DFT results

Crystal & Symmetry & Case & Theory & Result \\
\hline
Sn2Si3Ge3 & P21 & superlattice period 2 + 2 & DFT-PBE & mean distance from Ge to its 4 nearest neighbours 2.547 Å; mean distance from Si to its 4 nearest neighbours 2.474 Å \\
SiGe & Pmma & superlattice period 2 + 2 & DFT-PBEsol & mean distance from Ge to its 4 nearest neighbours 2.418 Å \\